compound  space group  system  theory  remark  result
Y2NCl3  Pbcn  neutral Cl vacancy (8-fold site), 24-atom cell  SCAN+rVV10  doubtful  total spin moment per cell 1 Bohr magnetons
WV6O12 (10-11)  R-3, #148  11.2 Å thick layer  r²SCAN  -  γ_surf 1.27 J/m^2
B2NP (11-20)  R3m, #160  5.8 Å thick layer  HSE06  -  calculated bandgap 1.63 eV
CaKBr3 (11-20)  R-3, #148  7.6 Å thick layer  HSE12  -  IP 7.79 eV
UBiTe  P4/nmm  (101) surface, 7.8 Å film  PET-OMat-S (machine-learned potential)  -  γ_surf 0.53 J/m^2
Pt2ZrSr  P4/mmm, #123  -  rMS-RPBEl  -  DOS near EF (about ±0.2 eV) 0.542 states/eV per atom; average vF 4.948 10⁵ m/s
Nb3Ir  Pm-3n  Na substituting for Nb, 1 in 24  r²SCAN  doubtful  substitution energy 3.22 eV
As9Se2S4  P-1, #2  -  r²SCAN+D3(BJ)  -  heat of formation -0.03 eV/atom